Simulation summary

rev-vdW-DF2 gives SiBr₂ adsorbate on the silicon-terminated (112) face of tetragonal-phase WSi₂ (remark: this method missed its lab check) an E_ads (negative if bound) of -2.28 eV and a formation energy relative to HBr(g), SiH₄(g) and H₂(g) of -2.50 eV.
r2SCAN+rVV10 gives SiMe3(NMe2) adsorbed on AlN(0001), with NH2 on three in four of the top Al atoms and NH3 on the rest (intact molecule, surface coverage 1.00 nm^-2) (remark: not checked against measurements; the slab has an unscreened polarization field) an adsorption energy E_ads (negative = exothermic) of -0.62 eV.
HSE06-D3//r2SCAN+rVV10 predicts that Cl₂/a-InGaZnO₄ with 6.9 surface OH groups per nm² (intact molecule, surface coverage 0.86 nm^-2) (remark: not checked against measurements; one small patch, and a learned potential made the glass; the surface is metastable, as it has a lower form) has an adsorption energy E_ads (negative = exothermic) of -0.54 eV.
r2SCAN+rVV10 gives HBr adsorbed on Si(100)-(2×1), with one Cl on each dimer atom (coverage 0.85 per nm², intact) (remark: not checked against measurements) an adsorption energy E_ads (negative = exothermic) of -0.17 eV.
RPBE-D3//r2SCAN+rVV10 gives NH3 adsorbed on fluorinated wurtzite ZnO(0001), with 5.6 bridging F per nm² (coverage 0.92 per nm², intact) (remark: not checked against measurements; the slab has an unscreened polarization field; a bond of the surface opens) an adsorption energy E_ads (negative = exothermic) of -1.29 eV.
r2SCAN+rVV10//rev-vdW-DF2 predicts that adsorbed CH₃N(CH₃)CH₂C(CH₃)O on Ni/Si-terminated NiSi(111) (remark: the same calculation in rev-vdW-DF2 missed its lab check) has an E_ads (negative if bound) of -3.17 eV and a formation energy (gas-phase reference states: CH₄, H₂O, NH₃, H₂) of 2.94 eV.
ωB97M-V//r2SCAN+rVV10 gives SiCl4 adsorbed on fluorinated MgO(111), with 13.1 bridging F per nm² (intact molecule, surface coverage 1.09 nm^-2) (remark: not checked against measurements) an adsorption energy E_ads (negative = exothermic) of -0.36 eV.
r2SCAN+rVV10//rev-vdW-DF2 predicts that RuOF_ads on ruthenium (0001) (remark: the same calculation in rev-vdW-DF2 missed its lab check; may be bound too weakly, as this method favours another spin) has an E_ads (negative if bound) of -5.29 eV and a formation energy (reference phases: Ru(s), HF(g), H₂O(g), H₂(g)) of 0.35 eV.